PuSi<sub>2</sub> (I4<sub>1</sub>/amd, no. 141) by r2SCAN → nearest neighbours (Si–Si) 2.32 Å, nearest neighbours (Pu–Si) 3.08 Å
LaAu2 (P6/mmm) by r2SCAN → nearest neighbours (Au–Au) 2.75 Å, nearest neighbours (La–Au) 3.32 Å
CaIrPdSi2 (I-4m2) by r2SCAN → nearest neighbours (Ir–Si) 2.42 Å, nearest neighbours (Pd–Si) 2.42 Å, nearest neighbours (Ca–Si) 3.15 Å
Sr<sub>6</sub>NiAg (P-31c, no. 163) by r2SCAN → nearest neighbours (Sr–Ni) 2.97 Å, nearest neighbours (Sr–Ag) 3.19 Å